Simulation summary

## the reaction CH2C(C)C(C)CH2O* → CH2C(C)C(C)CH2* + O* on Ru(0001) precovered with 11.8 O per nm², 1.02 nm² cell
RPBE//rev-vdW-DF2 results
remark: not checked against measurements
ΔE of reaction with adsorbates at infinite separation: -1.18 eV

## dissociation of adsorbed AlHF into adsorbed AlH and F on Mo(110)
r²SCAN+rVV10//rev-vdW-DF2 results
remark: this method puts whole depositions too far uphill
ΔE of reaction with adsorbates at infinite separation: 0.68 eV